DFT results

- HfZrO4 (C2/m): HSEsol theoretical smallest direct gap 5.974 eV
- Pb5SSeTe3 (I4mm), [001] axis strained uniaxially by -0.8%: HSE theoretical smallest direct gap 0.876 eV
- Cs2TiF6 (P-3m1), +1.5% biaxial strain in the (0001) plane: PW91 theoretical smallest direct gap 5.067 eV
- CaGa2P2 (P63/mmc), pressure: 2 GPa: HSE06@PBE theoretical smallest direct gap 1.552 eV
- Si4Sn (R3m): r²SCAN theoretical smallest direct gap 0.550 eV
- GeO6Si2 (C2), +2.4% strain along the [001] axis, no transverse cell relaxation: GLLB-SC theoretical smallest direct gap 8.163 eV
- O9Pb4Ta2 (P-3m1): GGA-PBE theoretical smallest direct gap 2.606 eV
- Hf2SnPtS8 (P2/m), -2.4% uniaxial strain along [100], other dimensions held: HSE06@PBE theoretical smallest direct gap 1.522 eV